Relaxed structures from a DFT study of the reaction HCHO* → CH2* + O* on Mo(110) precovered with 6.2 I per nm²

They can include metastable forms and reference structures, such as a clean host or a free molecule. Learned potentials proposed many of the starting structures, and made any amorphous part.

A slab (I7Mo64), relaxed in rev-vdW-DF2 with the first 32 atoms held:
71
Lattice="10.9074 0 0 -3.6358 10.2836 0 0 0 22.5" pbc="T T F"
Mo 0 0 6
Mo 2.727 0 6
Mo 5.454 0 6
Mo 8.181 0 6
Mo -0.909 2.571 6
Mo 1.818 2.571 6
Mo 4.545 2.571 6
Mo 7.272 2.571 6
Mo -1.818 5.142 6
Mo 0.909 5.142 6
Mo 3.636 5.142 6
Mo 6.363 5.142 6
Mo -2.727 7.713 6
Mo 0 7.713 6
Mo 2.727 7.713 6
Mo 5.454 7.713 6
Mo 0.909 1.285 8.226
Mo 3.636 1.285 8.226
Mo 6.363 1.285 8.226
Mo 9.089 1.285 8.226
Mo 0 3.856 8.226
Mo 2.727 3.856 8.226
Mo 5.454 3.856 8.226
Mo 8.181 3.856 8.226
Mo -0.909 6.427 8.226
Mo 1.818 6.427 8.226
Mo 4.545 6.427 8.226
Mo 7.272 6.427 8.226
Mo -1.818 8.998 8.226
Mo 0.909 8.998 8.226
Mo 3.636 8.998 8.226
Mo 6.363 8.998 8.226
Mo 1.831 2.569 10.447
Mo 3.626 5.149 10.404
Mo 5.459 7.701 10.447
Mo 2.73 -0.001 10.475
Mo 10.893 0.01 10.453
Mo -0.909 2.575 10.471
Mo 4.556 2.56 10.472
Mo 7.26 2.58 10.458
Mo -1.803 5.134 10.462
Mo 6.377 5.135 10.471
Mo 0.906 5.162 10.469
Mo -2.724 7.709 10.475
Mo -0.018 7.726 10.473
Mo 2.707 7.709 10.469
Mo 1.83 10.273 10.462
Mo 4.541 10.282 10.471
Mo 9.034 1.324 12.549
Mo 5.373 3.914 12.531
Mo 3.682 1.238 12.576
Mo 0.057 3.838 12.555
Mo 2.701 3.864 12.645
Mo 1.865 6.393 12.565
Mo 4.531 6.449 12.644
Mo 7.334 6.4 12.576
Mo 3.672 8.949 12.557
Mo -1.888 9.048 12.566
Mo 0.92 1.296 12.742
Mo 6.356 8.985 12.742
Mo 6.357 1.274 12.755
Mo 8.189 3.865 12.756
Mo -0.905 6.44 12.76
Mo 0.898 8.991 12.759
I 10.127 0.551 14.967
I 2.641 2.27 14.974
I 6.452 3.15 14.956
I -0.932 4.564 15.011
I 6.009 7.036 14.972
I -0.88 8.333 15.005
I 2.656 9.642 15.011
